{"compound": "tetragonal Th₂Ge(101) slab", "space_group": "I4/mcm, No. 140", "system": "11.6-Å-thick slab", "method": "N12", "calculated band gap Eg [eV]": 0.00}
{"compound": "trigonal Ni₂H(101̄1) slab", "space_group": "P3̄m1, No. 164", "system": "9.6-Å-thick slab", "method": "r2SCAN+rVV10", "electronic DOS in a window of about ±0.2 eV centered on the Fermi energy [states/eV per atom]": 0.873, "spin polarisation in the vicinity of the Fermi level [%]": -60.91, "largest local magnetic moment (spin contribution) [μB]": 0.814}
{"compound": "cubic NbPdCu₄", "space_group": "F4̄3m, No. 216", "system": "neutral Cu-site vacancy, 24-atom supercell", "method": "HSEsol", "electronic DOS in a window of about ±0.4 eV centered on the Fermi energy [states/eV per atom]": 0.374}
{"compound": "Fe₂Co₂Pd", "system": "(101) thin film, ≈11-Å-thick layer, indices in the ordered crystal's lattice basis", "method": "DFT-r2SCAN", "work function φ [eV]": 4.32}